Simulation summary

La3NTeSe (P21/m, #11)
functional: PET-OMAD-S (machine-learned potential)
bulk modulus: 46 GPa

Mg2RhAl3 (P63/mmc)
functional: PET-OMat-S (machine-learned potential)
bulk modulus: 93 GPa

CaO3 (Aea2)
functional: DFT-PBEsol
bulk modulus: 78 GPa

SnGe2Si5 (P-42m, #111)
functional: GFN1-xTB (tight binding)
bulk modulus: 79 GPa

LaAuSi (Cmcm, #63)
functional: DFT-r2SCAN
bulk modulus: 95 GPa

LaZr2Ga2 (I4/mmm, #139)
functional: DFT-PBEsol
bulk modulus: 85 GPa

Y6C2N (C2/m, #12)
functional: DFT-PBEsol
bulk modulus: 70 GPa

Fe4Pt2Pd2Ni (C2/m, #12)
functional: EAM (force field)
remark: doubtful: it relaxed to a cell whose proportions differ from the given one's by over 8%
bulk modulus: 181 GPa